compound  symmetry  system  theory  min(E$_T$ − E$_V$, E$_C$ − E$_T$) for the deepest defect level in HSE06 [eV]  ionisation energy of the Nb donor (E$_{CBM}$ − E$_D$) from HSE06 [eV]
cubic SnCa$_6$O$_8$  Fm$\bar{3}$m, no. 225  substitutional niobium on the tin site  the study of a defect in HSE06 (with r²SCAN's lattice and size correction)  0.65  0.65